{"compound": "BaCaZrPbO6", "space_group": "C2/m, no. 12", "system": "superlattice, 2/2 stacking", "method": "r²SCAN+rVV10", "remark": "doubtful: it includes the strain energy of another functional's geometry", "enthalpy of formation [eV per atom]": -2.8}
{"compound": "CaCuAuSn2", "space_group": "P2/m, no. 10", "system": "superlattice, 1/1 stacking", "method": "hybrid DFT (HSE06)", "enthalpy of formation [eV per atom]": -0.4}
{"compound": "Hf2HgN", "space_group": "P6_3/mmc, no. 194", "method": "r²SCAN+SOC", "enthalpy of formation [eV per atom]": -1.1}
{"compound": "Zr2TaSb", "space_group": "P4/mmm, no. 123", "method": "PET-MAD-S 1.6 (machine-learned potential)", "enthalpy of formation [eV per atom]": -0.4}
{"compound": "W2IrPt", "space_group": "Pmm2", "system": "3 + 3 superlattice", "method": "DFT-PBEsol", "enthalpy of formation [eV per atom]": -0.3}
{"compound": "Ag2SnAsSe4", "space_group": "P1, no. 1", "method": "hybrid DFT (HSE06)", "remark": "doubtful: it includes the strain energy of another functional's geometry", "enthalpy of formation [eV per atom]": -0.2}
{"compound": "SrLaAu4Sn4", "space_group": "P4mm, no. 99", "system": "superlattice, 1/1 stacking", "method": "OFR2", "remark": "doubtful: it includes the strain energy of another functional's geometry", "enthalpy of formation [eV per atom]": -0.6}
{"compound": "Cu2TlInSe4", "space_group": "P222_1, no. 17", "system": "superlattice, 2/2 stacking", "method": "DFT (LDA)", "remark": "doubtful: it includes the strain energy of another functional's geometry", "enthalpy of formation [eV per atom]": -0.3}
{"compound": "In4Sb", "space_group": "P-3m1, no. 164", "method": "vdW-DF3-opt2", "remark": "doubtful: it includes the strain energy of another functional's geometry", "enthalpy of formation [eV per atom]": 0.0}
{"compound": "Mn2CoNiSi2", "space_group": "P2_1/c, no. 14", "system": "superlattice, 2/2 stacking", "method": "hybrid DFT (HSE06)", "remark": "doubtful: it includes the strain energy of another functional's geometry", "enthalpy of formation [eV per atom]": -0.3}
{"compound": "SrO2", "space_group": "C2/c, no. 15", "method": "RPA@r²SCAN", "enthalpy of formation [eV per atom]": -2.2, "measured": "SrO2 (I4/mmm): formation enthalpy -156.4 kcal/mol, or -2.261 eV/atom (single crystal, 298 K)"}
{"compound": "Fe2InS2", "space_group": "I4/mmm", "method": "SevenNet-0 (machine-learned potential)", "enthalpy of formation [eV per atom]": -0.3}
{"compound": "Ir2GaGe", "space_group": "Pmc2_1, no. 26", "system": "superlattice, 1/1 stacking", "method": "DFT (LDA)", "remark": "doubtful: it includes the strain energy of another functional's geometry", "enthalpy of formation [eV per atom]": -0.3}
{"compound": "HfZrN", "space_group": "P2/m, no. 10", "method": "hybrid DFT (HSE06)", "enthalpy of formation [eV per atom]": -1.3}
{"compound": "Fe3N", "space_group": "P6322", "method": "DFT (r2SCAN)", "remark": "doubtful", "enthalpy of formation [eV per atom]": 0.0}
{"compound": "HfZrAl3", "space_group": "Cc, no. 9", "system": "superlattice, 2/2 stacking", "method": "DFT (r2SCAN)", "enthalpy of formation [eV per atom]": -0.5}